Computed values

With DFT (LDA), we obtain for In4AlPSb4 (P4mm) a computed energy gap of 0.0 eV.
With DFT-PBEsol, we obtain for RuCo3NiSi10 (Imm2) (+3% biaxial strain in the (001) plane) a computed energy gap of 0.0 eV.
Calculations on Na3OI (Pm-3m) (+1.2% biaxial strain in the (001) plane) with HSE06@PBE yield a computed energy gap of 3.4 eV.
Experiment gives CuSbSe2 (Pnma) an optical gap of 1.05 eV (orthorhombic, single crystal, solvothermally grown). Calculations on příbramite (CuSbSe2) (Pnma) with PBEsol0 yield a computed energy gap of 1.8 eV.
With r2SCANh, we obtain for IrCo3GeSi3 (R3) (+3% uniaxial strain along [11-20]) (remark: doubtful: the step to a band edge, which was taken from another method's bands, may not hold here) a computed energy gap of 0.2 eV.
With DFT-PBE, we obtain for SnSi4Ge5 (I-4m2) (+2% uniaxial strain along [001]) a computed energy gap of 0.3 eV.
Calculations on Pb3SnTi2O9 (Cmmm) with DFT (LDA) yield a computed energy gap of 2.3 eV.
Calculations on TlTi5S8 (C2/m) with GFN1-xTB (tight binding) yield a computed energy gap of 0.0 eV.
Calculations on GeTi3O8 (C2/m) with HSE03 yield a computed energy gap of 2.7 eV.
Calculations on Sr2TiSnO6 (P4/mmm) with DFT-PBE yield a computed energy gap of 2.0 eV.
Calculations on Pt6InSb (P4/mmm) with TPSS yield a computed energy gap of 0.0 eV.
With DFT (r2SCAN), we obtain for a sheet of Sn2SeTe3 a computed energy gap of 0.7 eV.
Calculations on GeSi4C5 (R3m) with DFT (r2SCAN) yield a computed energy gap of 2.3 eV.
Calculations on Hf5SiN8 (R-3m) with HSE06@PBE yield a computed energy gap of 2.2 eV.
Calculations on Cd2SSe (P-4m2) (+1% uniaxial strain along [100]) with HSE06@PBE yield a computed energy gap of 1.5 eV.
Calculations on a 2D sheet of SnGeO2 (+1.2% uniaxial strain along a shortest lattice vector) with HSEsol yield a computed energy gap of 3.8 eV.
With LDA+U, we obtain for SrTaSbO6 (F-43m) a computed energy gap of 3.1 eV.
Measurements on SrAl4O7 (C2/c) find an optical gap of 5.11 eV (powder, doped with 15% Dy3+, combustion synthesis, UV absorption). Calculations on SrAl4O7 (C2/c) with HSE06@PBE yield a computed energy gap of 5.6 eV.
With optB88-vdW, we obtain for HfZr2TiN4 (Fmmm) a computed energy gap of 0.0 eV.
Calculations on In4TeSeS2 (P3m1) (+1.5% biaxial strain in the (0001) plane) with HSE03 (remark: doubtful: the step to a band edge, which was taken from another method's bands, may not hold here) yield a computed energy gap of 0.5 eV.
Calculations on WPbSi2O8 (Pmmm) (at 7.5 GPa) with DFT-PBE yield a computed energy gap of 0.0 eV.
Calculations on AgCu2AuSn2 (I4mm) with DFT (LDA) yield a computed energy gap of 0.0 eV.
Calculations on AsGa3N4 (P3m1) with PBE0 yield a computed energy gap of 1.2 eV.
With DFT-PBE, we obtain for Fe2Co2Pd3Ni (P2/m) (-0.8% biaxial strain in the (001) plane) a computed energy gap of 0.0 eV.